r2SCAN-D4//ωB97X-D3(BJ) run on electron-impact fragmentation of IrOI₂ gas into the cation IrI₂⁺ and the atomic anion O⁻ (remark: not checked against measurements; a ground state's spin is unsure) finished: thermodynamic threshold energy at 0 K = 12.19 eV